First-principles data

| Crystal | Case | Functional | Remark | Core-level As 3d5/2 binding-energy shift (relative to the substrate's own line) [eV] |
|---|---|---|---|---|
| bare GaAs(110) | surface As atom (bonded to 3 Ga, and to Al of the adsorbate; 0.2 Å below the adsorbate-free surface's top heavy atom) beside intact adsorbed AlMe2(OiPr), coverage 0.74 per nm² | PBEsol ΔSCF on r²SCAN+rVV10 geometries | its lab check passed, but had no case like this | 0.10 |